## Lu3ScSb4 (Pm-3m), +3% [111] uniaxial strain, lateral dimensions fixed
rMS-RPBEl results
remark: doubtful
extinction coefficient at 589 nm: 2.176

## Sc2Fe17 (R-3m), lattice fixed to that of Y2Fe17
DFT (PBEsol) results
mean distance to the nearest neighbour: 2.421 Å
mean distance from the Sc site to its 19 nearest neighbours: 3.010 Å

## Ti3CoPd2Ge3 (Amm2)
DFT-LDA results
remark: doubtful: it includes the strain energy of another functional's geometry
formation energy: -0.72 eV per atom

## CaCrIrGe2 (I-4m2)
HSE06 hybrid DFT results
theoretical band gap: 0.00 eV

## Hf3NbRu3Co (Amm2)
MACE-MPA-0 (machine-learned potential) results
volume: 16.4 Å³ per atom

## CoNi4Si10 (C2/m), -3% [001] uniaxial strain, lateral dimensions fixed
DFT-LDA results
density of states within about 0.4 eV of the Fermi level: 0.226 states/eV per atom

## Ag2FeGeSe4 (Pmn2_1)
DFT (PBEsol) results
remark: not the ground state
largest spin moment on one atom: 3.097 μB

## Al5As4Sb (Imm2), +1.2% biaxial strain in the (001) plane
DFT-LDA results
theoretical smallest direct gap: 0.817 eV